Ta₃Co₂PtSn₃ (Imm2) was studied in r2SCAN, where its shear modulus of elasticity equals 79 GPa and its elastic modulus (E) equals 207 GPa. spinel CdAl2O4 (Fd-3m) was studied in PBE, where its atomic volume equals 11 Å^3/atom. CaGd₂H₆ (I4/mmm) was studied in r2SCAN, where its heat of formation equals -0.7 eV atom⁻¹. Within r2SCAN, CsInBr₃ (Fm3̄m) is found to have a heat of formation of -1.4 eV atom⁻¹.